Simulation summary

We ran PBEsol on Cd$_2$SSe (No. 31) ([100], [010] shear strain component = +2.4%) and found that its calculated band gap is 0.60 eV.
When lanthanum scandate (No. 156) is calculated with r2SCAN, the electron effective mass m* is 1.02 mₑ.
When PtNi3Cu2Al4 (P3m1) (-0.5% biaxial strain in the (10-10) plane) is calculated with PET-OMat-S (machine-learned potential), the volume per atom is 13.9 A^3/atom.
When trigonal AlInGa₂O₆ (P3̄m1) is calculated with PBEsol+D3 (remark: doubtful), the direction-averaged hole mass m$_h$ (harmonic mean) is 1.847 mₑ.
We ran PET-OMAD-S+D3(BJ) (machine-learned potential) on Sn$_5$MgO$_6$ (No. 99) (ε$_{biax}$ = +1.5% in the (001) plane) and found that its volume per atom is 16.1 A^3/atom.
When Heusler ZrCu$_2$Al is calculated with PBEsol, the formation energy per atom is -0.39 eV atom⁻¹.
We ran PBE on Ge$_5$S$_2$SeTe$_2$ (No. 107) and found that its calculated band gap is 0.37 eV.
When InGaAlSb$_3$ (No. 156) is calculated with PBEsol (remark: doubtful), the C$_{13}$ is 26.65 GPa, the C$_{33}$ is 94.52 GPa and the C$_{44}$ is 22.54 GPa.
When GaBNP (P-6m2) (+0.5% biaxial strain in the (0001) plane) is calculated with PBE+D3(BJ), the electron effective mass m* is 0.23 mₑ.
When Mg2CdZnO4 (P3m1) (-2% biaxial strain in the (11-20) plane) is calculated with PBEsol, the calculated band gap is 0.93 eV.
We ran PBE+D3(BJ) on BiVTe$_4$ (No. 10) and found that its net magnetization is 0.15 μ_B/atom.
When Ru$_4$Ir (No. 164) (-1.5% [0001] uniaxial strain, lateral dimensions fixed) is calculated with CHGNet 0.3.0 (machine-learned potential), the total energy per atom referenced to zero strain is 4.305 meV/atom and the uniaxial stress (+ tensile, − compressive) is -6.465 GPa.
We ran PBEsol on MgZnGe$_2$O$_6$ (No. 146) and found that its cell length a is 4.976 Å, its c-axis lattice parameter is 13.84 Å, its mass density is 5.554 g/cc, its nearest-neighbor distance averaged over all atoms is 1.909 Å, its shortest Zn–neighbor distance in the first coordination shell is 1.990 Å and its maximum first-shell Zn–neighbour separation r$_{max}$ is 1.990 Å.
We ran MS2 on B$_4$N$_3$As (No. 156) (remark: doubtful: it includes the strain energy of another functional's geometry) and found that its formation energy per atom is -0.37 eV atom⁻¹.
We ran GFN1-xTB (tight binding) on W3MoS8 (Imm2) (-3% uniaxial strain along [100]) and found that its volume per atom is 16.8 A^3/atom.
We ran RPBE on potassium hexafluoroplatinate(IV) (No. 164) and found that its calculated lowest direct band-gap energy E$_{dir}$ is 2.537 eV.